Calculated properties

ωB97M-V//ωB97X-D3(BJ) predicts that gaseous SbCl2(NEt2) (name: dichloro(diethylamido)antimony) (remark: not checked against measurements; the ion is at best metastable) has an adiabatic ionization potential of 7.94 eV.

CCSD(T)//ωB97X-D3(BJ) predicts that gaseous MnI(CO)3 (name: tricarbonyliodomanganese) (remark: not checked against measurements; a large triples correction; a ground state's spin is unsure) has an adiabatic ionization potential of 7.24 eV.